Simulation summary

Task: estimate the r2SCAN+rVV10 result for a surface Mo atom (bonded to O and 10 Mo, and to O and C of the adsorbate; 1.1 Å below the adsorbate-free surface's top heavy atom) beside intact adsorbed Mo(CO)6 on 0.5 ML O(3-fold hollow)/Mo(110)-(2×1) (surface coverage 0.89 nm⁻²) (remark: at best metastable, as a reacted form is lower).
Answer: Mo–O bond length 2.07 Å, Mo-Mo bond length (min) 2.61 Å, longest Mo–Mo bond length 3.17 Å, interatomic distance of the Mo-O bond (substrate to adsorbate) 2.20 Å and interatomic distance of the Mo-C bond (substrate to adsorbate) 2.43 Å